Simulation summary

formula, case, theory, remark, result
amorphous SiO2 with 4.1 OH per nm², "O atom (in a molecule with no bond to the surface; bonded to H and C; accepting an H bond from O, donating an H bond to O) of intact adsorbed EtOH, coverage 0.69 per nm²", r2SCAN ΔSCF on r2SCAN+rVV10 geometries, "its lab check passed, but had no case like this; one small patch, and a learned potential made the glass; the surface is metastable, as it has a lower form", O 1s XPS peak position on a binding-energy scale zeroed at the adsorbate-free surface's vacuum level and calibrated with one measured line 538.57 eV; O 1s BE shift from the substrate signal 0.36 eV; ΔBE_initial(O 1s) vs. substrate peak -0.02 eV; ΔBE_final(O 1s) vs. substrate peak 0.38 eV
monoclinic HfO2(-111) hydroxylated to 2.3 bridged and 2.3 terminal OH groups/nm², "surface O atom (bonded to 3 Hf, and to Hf of the adsorbate; 1.2 Å below the adsorbate-free surface's top heavy atom) beside the adsorbed product of the step O-Hf(NMe2)3* + O3 → O-Hf(NMe2)2(NMeCH2-OOOH)* (earlier: Hf(NMe2)4 binds at O-H and loses NMe2 as HNMe2), 0.76 nm⁻² coverage", r2SCAN ΔSCF on r2SCAN+rVV10 geometries, "its lab check passed, but had no case like this; the product may have lower forms", O 1s XPS peak position on a binding-energy scale zeroed at the adsorbate-free surface's vacuum level and calibrated with one measured line 535.01 eV; O 1s BE shift from the substrate signal -0.20 eV; ΔBE_initial(O 1s) vs. substrate peak -0.18 eV; ΔBE_final(O 1s) vs. substrate peak -0.02 eV
(0001)-oriented α-Al2O3 with its surface hydroxylated to 15.3 bridging OH per nm², "O atom (in C3H8AlO2; bonded to C and Al; accepting an H bond from O) of the adsorbed product of the step O-AlMe(OiPr)* + H2O → O-Al(OH)(OiPr)* + CH4 (earlier: AlMe2(OiPr) monomer binds at O-H and loses Me as CH4), 0.73 nm⁻² coverage", r2SCAN ΔSCF on r2SCAN+rVV10 geometries, "its lab check passed, but had no case like this; the product may have lower forms", O 1s XPS peak position on a binding-energy scale zeroed at the adsorbate-free surface's vacuum level and calibrated with one measured line 534.89 eV; O 1s BE shift from the substrate signal 0.65 eV; ΔBE_initial(O 1s) vs. substrate peak 0.19 eV; ΔBE_final(O 1s) vs. substrate peak 0.46 eV
Ru(0001) slab with an ordered (2×2) overlayer of O adatoms in threefold hcp positions (¼ monolayer), "surface O atom (bonded to 3 Ru, and to Ti of the adsorbate; 0.3 Å above the adsorbate-free surface's top heavy atom; one of 2 alike) beside the adsorbed product of the step Ti(NMe2)4 → Ti(NMe2)3* + NMe2*, 0.99 nm⁻² coverage", r2SCAN ΔSCF on r2SCAN+rVV10 geometries, "its lab check passed, but had no case like this; the product may have lower forms", "O 1s binding energy (referenced to the Fermi level, calibrated to one measured line) 530.59 eV"
clean TiN(100) surface, "O atom (bonded to C and Hf, and to Ti of the surface; one of 4 alike) of intact adsorbed Hf(OMe)4, 0.86 nm⁻² coverage", RPBE ΔSCF on r2SCAN+rVV10 geometries, "its lab check passed, but had no case like this; the hole is probably overscreened in this small cell", "O 1s binding energy (referenced to the Fermi level, calibrated to one measured line) 532.37 eV"